With DFT (LDA), we obtain for AlN, layered hexagonal, buckling suppressed by constraint, Lu dopant on 8.33% of cation sites (εxx = εyy = -2% referred to the wurtzite phase's (0001) plane, one SQS realization, Al₄₄Lu₄N₄₈) (remark: not checked against measurements) a film energy relative to the wurtzite-type film of 540.4 meV per formula unit.